| Formula | Symmetry | Theory | Result |
|---|---|---|---|
| monoclinic CsAuPSe$_{2}$S | C2/m, No. 12 | r²SCAN+rVV10 | C$_{11}$ 28.1 GPa; C$_{12}$ 9.7 GPa; C$_{13}$ 3.0 GPa; C$_{22}$ 37.4 GPa; C$_{23}$ 3.7 GPa; C$_{33}$ 77.7 GPa |
| cubic Y$_{4}$Bi$_{3}$ | I-43d, No. 220 | r²SCAN+rVV10 | C$_{11}$ 119 GPa; C$_{12}$ 36.6 GPa; C$_{44}$ 25.7 GPa |
| monoclinic FeGe$_{2}$F$_{6}$ | C2/c, No. 15 | r²SCAN+U+rVV10 | C$_{46}$ -10.4 GPa |
| Zr2MoPt | P4/mmm | r²SCAN | C$_{11}$ 268 GPa; C$_{12}$ 138 GPa; C$_{13}$ 111 GPa; C$_{33}$ 276 GPa; C$_{44}$ 37.0 GPa; C$_{66}$ 46.1 GPa |